WMoTe4 [P-6m2, No. 187] | r2SCAN+rVV10 (remark: doubtful: it includes the strain energy of another functional's geometry) | total-energy difference E − E(ordered P-3m1) 0.030 meV/atom
CaMgCl4 [C2/m, No. 12], C2/m order with 67% unlike pairs | LDA (remark: doubtful: it includes the strain energy of another functional's geometry) | total-energy difference E − E(ordered P-3m1) -13.18 meV/atom
TiWAlC [P-6m2, No. 187], P-6m2 order with 0% unlike pairs | WC (remark: doubtful: it includes the strain energy of another functional's geometry) | total-energy difference E − E(ordered P-3m1) 18.06 meV/atom
Cu2ScGaO4 [P-31m, No. 162] | HSE06 (remark: doubtful: it includes the strain energy of another functional's geometry) | total-energy difference E − E(ordered P-3m1) -2.020 meV/atom
WMo2N3 [P63/mmc, No. 194] | r2SCAN (remark: doubtful: it includes the strain energy of another functional's geometry) | total-energy difference E − E(ordered P-3m1) -0.239 meV/atom
HfNbAlC [P-6m2, No. 187], P-6m2 order with 0% unlike pairs | MACE-MPA-0 (machine-learned potential) | total-energy difference E − E(ordered P-3m1) -1.168 meV/atom
Sn3GeSe8 [C2/m, No. 12] | PBE+D3(BJ) | total-energy difference E − E(ordered P-3m1) -0.036 meV/atom
LiCu3In2 [P-6m2, No. 187] | PW91 (remark: doubtful: it includes the strain energy of another functional's geometry) | total-energy difference E − E(ordered P-3m1) -9.161 meV/atom